* ZrPtS3Te (space group P3m1), biaxially strained by +0.5% in the (0001) plane: HSE06+D3(BJ) theoretical smallest direct gap 0.835 eV, energy relative to the unstrained cell 0.537 meV/atom, mean in-plane stress, positive in tension 0.835 GPa
* Sr-Au-Ni compound Sr2AuNi2 (space group Immm): DFT (PBEsol) resistivity at 300 K 19.6 μΩ cm
* Ca-Sc-Pt compound CaSc2Pt3 (space group P4/mmm): SCAN density of states within about 0.2 eV of the Fermi level 0.521 states/eV per atom
* MgHgZn2S4 (space group R3m): DFT (PBEsol) mean electron mass 0.14 electron masses
* ordered Mg0.5Zn1.5Cu (space group P6/mmm): PET-OMAD-S (machine-learned potential) bulk modulus 94 GPa
* V4CN (space group C2/m): DFT (r2SCAN) density of states within about 0.2 eV of the Fermi level 0.568 states/eV per atom, Drude plasma energy (mean over directions) 4.190 eV, resistivity times mean free path, ρλ (mean over directions) 11.02 10⁻¹⁶ Ω m²
* molybdenum carbide (MoC) (space group Cmcm): hybrid DFT (HSE06) (remark: without LO-TO splitting) top optical phonon 564 cm⁻¹
* Sc4GaB3O12 (space group P-1): MACE-MPA-0 (machine-learned potential) energy of formation -2.77 eV per atom